Relaxed structures from a DFT study of the etch step (*N)2(*NH)SiF + HF(g) + HF(g) → (*N)(*NH)SiF2 + *NH + HF(g) (HF breaking the Si-N back bond (to *N), with a second HF as the proton's relay) on β-Si3N4(0001) with 6.0 F and 6.0 NH per nm²

They can include metastable forms, forms that only their symmetry keeps from distorting, and reference structures, such as a clean host or a free molecule. Many lattices were held, and may come from another functional. Learned potentials proposed many of the starting structures, and made any amorphous part.

A slab (11 F, 29 H, 60 N and 45 Si atoms), relaxed in r2SCAN+rVV10 with the first 60 atoms held:
145
Lattice="13.1581 0 0 -6.5791 11.3953 0 0 0 22.5" pbc="T T F"
H 10.907 0.976 6
H 6.859 1.361 6
H 1.971 1.461 6
H 4.328 4.775 6
H 0.28 5.159 6
H 8.55 5.26 6
H -2.251 8.573 6
H 6.859 8.958 6
H 1.971 9.058 6
H 4.546 1.866 6.36
H -0.657 2.727 6.36
H 9.269 3.005 6.359
H -2.033 5.664 6.36
H 5.922 6.525 6.36
H 2.689 6.803 6.359
H 4.546 9.463 6.36
H -0.657 10.323 6.36
H -3.89 10.602 6.359
N 8.772 0 7.197
Si 10.487 0.212 7.197
Si 7.731 1.379 7.197
Si 1.52 2.207 7.197
N -0.203 2.392 7.197
N 4.609 2.426 7.197
N 8.752 2.779 7.197
N 2.193 3.798 7.197
Si 3.908 4.011 7.197
Si 1.152 5.177 7.197
Si 8.099 6.006 7.197
N -1.97 6.225 7.197
N 6.376 6.191 7.197
N 2.173 6.577 7.197
N -4.386 7.597 7.197
Si -2.672 7.809 7.197
Si 7.731 8.975 7.197
Si 1.52 9.804 7.197
N -0.203 9.989 7.197
N 4.609 10.023 7.197
N -4.406 10.375 7.197
N 4.386 0 8.649
N 10.985 1.02 8.649
N 1.97 1.372 8.649
N 6.783 1.406 8.649
Si 5.059 1.591 8.649
Si -1.152 2.42 8.649
Si 9.251 3.586 8.649
N -2.193 3.799 8.649
N 4.406 4.818 8.649
N 0.203 5.205 8.649
N 8.549 5.171 8.649
Si -1.52 5.389 8.649
Si 5.427 6.218 8.649
Si 2.672 7.384 8.649
N 4.386 7.597 8.649
N -2.173 8.617 8.649
N 1.97 8.969 8.649
N 6.782 9.003 8.649
Si 5.059 9.188 8.649
Si -1.152 10.017 8.649
Si -3.908 11.183 8.649
N 8.772 0 10.101
Si 10.488 0.203 10.091
Si 7.739 1.386 10.092
Si 1.507 2.21 10.089
N -0.22 2.384 10.104
N 4.618 2.414 10.105
N 8.754 2.794 10.103
N 2.192 3.797 10.104
Si 3.909 4 10.092
Si 1.16 5.185 10.093
Si 8.09 6.009 10.092
N -1.957 6.214 10.104
N 6.362 6.185 10.103
N 2.179 6.591 10.103
N -4.386 7.597 10.102
Si -2.669 7.798 10.091
Si 7.74 8.983 10.091
Si 1.511 9.808 10.091
N -0.218 9.983 10.103
N 4.622 10.014 10.104
N -4.404 10.393 10.103
N 10.948 1.028 11.534
N 1.991 1.395 11.537
N 6.792 1.373 11.536
N 4.371 4.827 11.535
N 0.216 5.172 11.537
N 8.573 5.196 11.535
N -2.208 8.623 11.535
N 1.998 8.995 11.533
N 6.797 8.979 11.537
Si 5.077 1.587 11.571
Si -1.166 2.406 11.571
Si 9.244 3.602 11.57
Si -1.501 5.386 11.57
Si 5.418 6.205 11.569
Si 2.671 7.402 11.567
Si 5.079 9.188 11.571
Si -1.161 9.999 11.569
Si -3.914 11.196 11.57
N -2.194 3.799 11.666
N 4.391 7.599 11.666
N -2.194 11.392 11.674
N -0.149 2.364 12.946
N 4.605 2.497 12.944
N 8.69 2.742 12.944
N 6.44 6.154 12.942
N -1.963 6.293 12.947
N 2.121 6.544 12.941
N -0.141 9.945 12.943
N 4.615 10.098 12.944
Si 10.463 0.228 12.979
Si 7.73 1.35 12.979
Si 1.532 2.24 12.959
Si 3.887 4.03 12.98
Si 1.149 5.162 12.984
Si 8.126 6.013 12.982
Si -2.69 7.818 12.978
Si 7.73 8.942 12.98
Si 1.546 9.813 12.978
N -4.463 10.339 12.954
N 2.194 3.803 13.136
N -4.382 7.594 13.132
N 2.191 11.392 13.126
H 4.695 1.998 13.821
H -0.582 2.679 13.815
H 9.151 3.011 13.808
H -1.927 5.77 13.816
H 5.972 6.392 13.81
H 2.542 6.844 13.813
H 4.677 9.591 13.82
H -0.604 10.176 13.814
H -3.877 10.493 13.768
F -2.239 8.677 14.248
F 10.911 1.068 14.253
F 6.764 1.324 14.25
F 2.007 1.399 14.263
F 4.354 4.865 14.256
F 0.196 5.157 14.255
F 8.623 5.194 14.255
F 6.766 8.915 14.25
F 2.042 8.993 14.253
H 0.877 0.587 15.211
F 0.18 0.357 15.8
F -0.69 2.799 15.799
H -0.557 1.876 15.929

A slab (11 F, 29 H, 60 N and 45 Si atoms), relaxed in r2SCAN+rVV10 with the first 60 atoms held:
145
Lattice="13.1581 0 0 -6.5791 11.3953 0 0 0 22.5" pbc="T T F"
H 10.907 0.976 6
H 6.859 1.361 6
H 1.971 1.461 6
H 4.328 4.775 6
H 0.28 5.159 6
H 8.55 5.26 6
H -2.251 8.573 6
H 6.859 8.958 6
H 1.971 9.058 6
H 4.546 1.866 6.36
H -0.657 2.727 6.36
H 9.269 3.005 6.359
H -2.033 5.664 6.36
H 5.922 6.525 6.36
H 2.689 6.803 6.359
H 4.546 9.463 6.36
H -0.657 10.323 6.36
H -3.89 10.602 6.359
N 8.772 0 7.197
Si 10.487 0.212 7.197
Si 7.731 1.379 7.197
Si 1.52 2.207 7.197
N -0.203 2.392 7.197
N 4.609 2.426 7.197
N 8.752 2.779 7.197
N 2.193 3.798 7.197
Si 3.908 4.011 7.197
Si 1.152 5.177 7.197
Si 8.099 6.006 7.197
N -1.97 6.225 7.197
N 6.376 6.191 7.197
N 2.173 6.577 7.197
N -4.386 7.597 7.197
Si -2.672 7.809 7.197
Si 7.731 8.975 7.197
Si 1.52 9.804 7.197
N -0.203 9.989 7.197
N 4.609 10.023 7.197
N -4.406 10.375 7.197
N 4.386 0 8.649
N 10.985 1.02 8.649
N 1.97 1.372 8.649
N 6.783 1.406 8.649
Si 5.059 1.591 8.649
Si -1.152 2.42 8.649
Si 9.251 3.586 8.649
N -2.193 3.799 8.649
N 4.406 4.818 8.649
N 0.203 5.205 8.649
N 8.549 5.171 8.649
Si -1.52 5.389 8.649
Si 5.427 6.218 8.649
Si 2.672 7.384 8.649
N 4.386 7.597 8.649
N -2.173 8.617 8.649
N 1.97 8.969 8.649
N 6.782 9.003 8.649
Si 5.059 9.188 8.649
Si -1.152 10.017 8.649
Si -3.908 11.183 8.649
N 8.772 0 10.101
Si 10.488 0.203 10.092
Si 7.74 1.386 10.092
Si 1.507 2.21 10.091
N -0.219 2.385 10.105
N 4.622 2.417 10.103
N 8.754 2.795 10.103
N 2.193 3.798 10.118
Si 3.91 3.999 10.09
Si 1.16 5.185 10.09
Si 8.09 6.008 10.092
N -1.955 6.215 10.104
N 6.36 6.18 10.104
N 2.178 6.591 10.102
N -4.386 7.596 10.101
Si -2.669 7.799 10.092
Si 7.739 8.982 10.091
Si 1.51 9.809 10.091
N -0.218 9.983 10.103
N 4.622 10.014 10.103
N -4.404 10.393 10.104
N 10.947 1.028 11.535
N 2.005 1.404 11.533
N 6.794 1.374 11.536
N 4.364 4.828 11.536
N 0.215 5.165 11.533
N 8.572 5.195 11.535
N -2.21 8.624 11.535
N 1.996 8.995 11.533
N 6.793 8.966 11.533
Si 5.079 1.586 11.568
Si -1.164 2.404 11.576
Si 9.243 3.6 11.571
Si -1.507 5.384 11.57
Si 5.418 6.207 11.57
Si 2.67 7.405 11.564
Si 5.078 9.188 11.569
Si -1.161 10 11.571
Si -3.911 11.197 11.57
N 4.388 -0.001 11.67
N 10.963 3.797 11.665
N 4.389 7.598 11.665
N -0.143 2.356 12.944
N 4.607 2.498 12.941
N 8.69 2.743 12.946
N 6.436 6.149 12.943
N -1.969 6.294 12.943
N 2.122 6.539 12.935
N -0.141 9.945 12.943
N 4.611 10.095 12.942
N -4.472 10.341 12.942
Si 10.465 0.229 12.982
Si 7.729 1.35 12.981
Si 1.532 2.201 12.977
Si 3.897 4.029 12.979
Si 1.139 5.167 12.975
Si 8.124 6.014 12.981
Si -2.694 7.823 12.98
Si 7.728 8.946 12.978
Si 1.546 9.815 12.978
N 8.771 7.595 13.129
N 2.192 11.393 13.129
N 2.189 3.799 13.218
H 4.648 1.98 13.812
H -0.584 2.546 13.845
H 9.151 3.01 13.809
H -1.947 5.769 13.811
H 5.973 6.395 13.811
H 2.53 6.847 13.81
H 4.663 9.583 13.815
H -0.607 10.173 13.814
H -4.041 10.63 13.813
F 6.761 1.325 14.249
F 2.052 1.385 14.244
F 0.188 5.178 14.25
F 6.764 8.922 14.249
F 2.046 8.988 14.248
F 10.924 1.07 14.25
F 4.353 4.867 14.258
F 8.622 5.196 14.254
F -2.233 8.666 14.253
H 2.14 3.796 15.032
F -0.423 2.838 15.839
H 0.422 3.209 16.033
F 1.984 3.762 15.976
